Simulation summary

Compound & Space group & Case & Method & Remark & Result \\
\hline
AlN & - & V$_\text{N}$-B$_\text{Al}$ associate, charge 0, spin 1/2, about Cs symmetry, nucleus: N with 1 B at 1.60 Å and 3 Al at 1.90 to 1.94 Å, 1.6 Å from the atom with the most spin & DD-PBE0 on HSE06 geometries & - & ¹⁴N isotropic hyperfine coupling constant 14.1 MHz; ¹⁴N dipolar HFCC A$_{dip}$ (A∥ = A$_{iso}$ + 2A_dip) 1.81 MHz; ¹⁴N NQCC 1.35 MHz; Voronoi spin population of the atom 0.045 electrons \\
h-BN & P63/mmc & Mg on B's site next to interstitial H, at the measured lattice, charge -1, spin 1/2, about Cs symmetry, nucleus: N with 3 B at 1.44 to 1.49 Å, 4.17 Å from the atom with the most spin, mean of 2 alike & DD-PBE0 on HSE06 geometries & this charge is never the stable one & ¹⁴N isotropic hyperfine coupling constant 0.75 MHz; ¹⁴N dipolar HFCC A$_{dip}$ (A∥ = A$_{iso}$ + 2A_dip) 0.14 MHz; ¹⁴N NQCC 0.46 MHz; Voronoi spin population of the atom 0.002 electrons \\
GaN & - & Zn$_\text{Ga}$-In$_\text{Ga}$ associate, charge 0, spin 1/2, about Cs symmetry, nucleus: N with 3 Ga at 1.94 to 1.95 Å and 1 Zn at 2.13 Å, with the most spin & HSE06 & - & ¹⁴N isotropic hyperfine coupling constant 19.5 MHz; ¹⁴N dipolar HFCC A$_{dip}$ (A∥ = A$_{iso}$ + 2A_dip) 22.4 MHz; ¹⁴N NQCC 3.00 MHz; asymmetry parameter of the electric-field-gradient (EFG) tensor 0.01; Voronoi spin population of the atom 0.457 electrons; l = 0 projected spin population in the atom's PAW sphere 0.013 electrons \\
β-Si$_3$N$_4$ & - & Hf$_\text{Si}$-C$_\text{Si}$ associate, charge -1, spin 1/2, about Cs symmetry, nucleus: N with 3 Si at 1.73 to 1.75 Å, 3.84 Å from the atom with the most spin, mean of 2 alike & DD-PBE0 on HSE06 geometries & - & ¹⁴N isotropic hyperfine coupling constant 6.50 MHz; ¹⁴N dipolar HFCC A$_{dip}$ (A∥ = A$_{iso}$ + 2A_dip) 0.40 MHz; ¹⁴N NQCC -2.36 MHz; Voronoi spin population of the atom 0.010 electrons \\